Within r2SCAN+D3(BJ), Ga<sub>2</sub>In<sub>2</sub>Te<sub>5</sub>S in #8 is found to have a ρ of 5.633 g cm⁻³, an average nearest-neighbor distance of 2.606 Å, a cell parameter a of 21.68 Å, a cell length b of 4.123 Å, a lattice constant c of 6.883 Å and an angle between the a and c axes of the conventional cell of 95.28 deg.

Within HSE06, Bi<sub>2</sub>CuRb<sub>5</sub> in #166 is found to have a ρ of 4.434 g cm⁻³, an average nearest-neighbor distance of 3.336 Å, a cell parameter a of 6.311 Å, a lattice constant c of 29.61 Å and a mean nearest-neighbour (NN) separation for bismuth of 2.587 Å.

Within r2SCAN, SnGa<sub>3</sub>Co<sub>2</sub> in #42 is found to have a ρ of 7.970 g cm⁻³, an average nearest-neighbor distance of 2.479 Å, a cell parameter a of 5.242 Å, a cell length b of 8.700 Å, a lattice constant c of 8.147 Å and an average distance from Sn to its 15 nearest neighbors of 3.034 Å.

TiHf<sub>3</sub>S<sub>8</sub> in #166 was studied in r2SCAN, where its ρ equals 5.244 g cm⁻³, its average nearest-neighbor distance equals 2.489 Å, its cell parameter a equals 7.285 Å, its lattice constant c equals 17.36 Å, its average distance from Ti to its 6 nearest neighbors equals 2.455 Å and its average distance from Hf to its 6 nearest neighbors equals 2.536 Å.

Within r2SCAN, Y<sub>4</sub>Sb<sub>3</sub>Bi in #139 is found to have a ρ of 6.359 g cm⁻³, an average nearest-neighbor distance of 3.108 Å, a cell parameter a of 6.239 Å, a lattice constant c of 12.48 Å and an average distance from Y to its 6 nearest neighbors of 3.119 Å.

Co<sub>4</sub>CN in #43 was studied in r2SCAN, where its ρ equals 8.091 g cm⁻³, its average nearest-neighbor distance equals 1.872 Å, its cell parameter a equals 8.554 Å, its cell length b equals 8.870 Å, its lattice constant c equals 5.664 Å and its average distance from N to its 6 nearest neighbors equals 1.872 Å.

Ge<sub>4</sub>Ga<sub>4</sub>Bi<sub>4</sub>Se<sub>3</sub>S in #156 was studied in HSE06+D3, where its ρ equals 6.120 g cm⁻³, its average nearest-neighbor distance equals 2.507 Å, its cell parameter a equals 8.038 Å, its lattice constant c equals 8.120 Å, its average distance from Se to its 3 nearest neighbors equals 2.548 Å and its average distance from S to its 3 nearest neighbors equals 2.435 Å.

Within HSE06, Y4CuAg3Se8 in P3m1 is found to have a ρ of 5.552 g cm⁻³, an average nearest-neighbor distance of 2.625 Å, a cell parameter a of 8.353 Å, a lattice constant c of 6.805 Å, an average distance from Cu to its 4 nearest neighbors of 2.520 Å and an average distance from Ag to its 4 nearest neighbors of 2.679 Å.